Task: estimate the DFT-r2SCAN result for Cu Σ13(320) GB + S_Cu (open site).
Answer: GB segregation energy E_seg per defect -0.92 eV, GB excess volume 1.10 Å and area-specific resistance (ASR) 0.7347 fΩ m²